GaTeCl (Pnnm), 2D sheet, 2 layers
functional: r2SCAN+D3(BJ)
hole mass (harmonic mean over directions): 0.326 m_e

ordered Bi2Zn0.5Cd0.5S4 (I-4)
functional: PBE+D3
hole mass (harmonic mean over directions): 0.952 m_e
energy of mixing from Bi2CdS4 and Bi2ZnS4 in the I-42d structure: 4.242 meV/atom

ordered GeS0.5Se0.5 (P21/m), 2D sheet, 2 layers
functional: GGA-PBE
hole mass (harmonic mean over directions): 0.319 m_e

ordered GeSe0.5S1.5 (C2)
functional: PW91
remark: doubtful
hole mass (harmonic mean over directions): 1.315 m_e